BaTiO₃ (perovskite, 8 f.u. cell, 1 Zn in place of Ba) (stress-free, space group P4mm, pseudocubic axes a ≤ b ≤ c) was studied in r2SCAN+rVV10 (remark: not checked against measurements; the cell is polar, so this may be a frozen ferroelectric's response; includes local shifts around the defects), where its P_ionic from formal oxidation states equals 38.4 μC cm⁻².
the Ruddlesden-Popper phase Sr₄Ti₃O₁₀ with 1 La-for-Sr and 1 Sc-for-Ti substitutions per 2 formula units (lowest arrangement found, stress-free, space group P1, the ideal Ruddlesden-Popper cell's axes a ≤ b) was studied in DFT-PBEsol (remark: not checked against measurements; the Ruddlesden-Popper cell can't hold tilts that may lower it; the cell is polar, so this may be a frozen ferroelectric's response; includes local shifts around the defects), where its P_ionic from formal oxidation states equals 5.3 μC cm⁻².
perovskite KNbO3 ((111) film at -2% biaxial strain, space group R3m, pseudocubic axes a ≤ b ≤ c) was studied in DFT-PBEsol (remark: not checked against measurements; the cell is polar, so this may be a frozen ferroelectric's response), where its P_ionic from formal oxidation states equals 23.1 μC cm⁻².
Within r2SCAN+rVV10, V-doped rutile TiO₂ (4 V on Ti sites and 1 Ti vacancy per 16 formula units) (lowest arrangement found, stress-free, space group C2, the ideal rutile cell's axes a ≤ b) (remark: not checked against measurements; functionals disagree on how polar it is; the cell is polar, so this may be a frozen ferroelectric's response; undoped rutile TiO2 comes out much too soft; includes local shifts around the defects) is found to have a P_ionic from formal oxidation states of 4.9 μC cm⁻².